a free-standing (100) film of 4 cation layers cut from polar orthorhombic (Pca21) Hf0.5Zr0.5O2, polar axis c, Hf and Zr in alternate planes, with 2 H2O taken up on each face per 26 Å² cell by LDA on r2SCAN+rVV10 geometries (remark: not checked against measurements) → energy with respect to the bulk monoclinic (P21/c) phase and isolated H₂O at 0 K -146.6 meV per cation